Rb5AlO4 [Pca21] | DFT-r2SCAN | density: 3.83 g/cm³ | energy above competing phases: 30 meV/atom | cohesive energy: 3.64 eV/atom
K2MnO7V2 [C2/c] | r²SCAN+rVV10 | bulk modulus: 51 GPa
P4RuTi [P2/m] | DFT-HSE06 | theoretical band gap: 0.00 eV
As4Ba2Fe2OTi2 [I4/mmm] | r²SCAN, with a whole hole | cross-section at the first peak of the O K edge with a whole hole: 1.035 Mb